TaWN2(100) [Imm2, orthorhombic], 5.8 Å film | PBE | work function Φ 4.5 eV
ε-Cu3Sn [Pmmn], (100) surface, 6.4 Å film | PBEsol | work function Φ 4.7 eV
TaGeC2(10-10) [P63mc, hexagonal], 5.6 Å film | LDA | work function Φ 5.2 eV
ZrP2(010) [Pnma, orthorhombic], 7.0 Å film | revPBE (remark: doubtful) | work function Φ 4.3 eV